Ir4P4S3Te (R3) was studied in r2SCAN0, where its alloy formation enthalpy from the P213 parent compounds IrPTe and IrPS equals 79.40 meV/atom.